Computed values

3C-SiC (space group F-43m), Ba on C's site, charge +4, no free-carrier scattering
functional: r2SCAN + T-matrix and Boltzmann transport
remark: this method missed its lab check on dopants that give free carriers; the defect's scattering is probably a little low
critical defect concentration for a 10% drop in κ$_L$ at 300 K: 2.5e+18 per cm³
critical defect concentration for a 50% drop in κ$_L$ at 300 K: 3.4e+19 per cm³